DFT results

| Crystal | Space group | Case | Functional | Mean outward relaxation of the nearest neighbours around the defect [angstrom] | max. displacement of host atoms [angstrom] |
|---|---|---|---|---|---|
| spinel ZnIn2O4 | Fd-3m | neutral Zn vacancy, 28-atom cell | DFT (PBEsol) | 0.154 | 0.154 |
| Co2BeSi | Fm-3m, No. 225 | neutral Co-on-Be antisite, 32-atom cell | DFT (PBEsol) | 0.045 | 0.045 |
| Al4NiCoRu2 | R-3m, No. 166 | neutral Ni-on-Co antisite, 32-atom cell | DFT (PBEsol) | 0.024 | 0.025 |
| ordered Sn0.125Si0.875 | P3m1, No. 156 | neutral Si vacancy (site 1 of 7), 32-atom cell | DFT (PBEsol) | -0.088 | 0.398 |
| RuBr3 | P63/mcm | neutral Ru vacancy, under +1.2% of biaxial strain in the (0001) plane, 24-atom cell | rev-vdW-DF2 | -0.073 | 0.272 |
| ordered Zr0.25Ti0.75O2 | C222, No. 21 | neutral Ti vacancy (site 1 of 2), 36-atom cell | DFT (PBE) | 0.363 | 1.405 |
| HfTiSO | P3m1 | neutral O vacancy, 36-atom cell | DFT (PBEsol) | 0.025 | 0.066 |
| MoNbS2Se2 | P-6m2, No. 187 | neutral Se vacancy, 24-atom cell | PBE+D3(BJ) | -0.045 | 0.049 |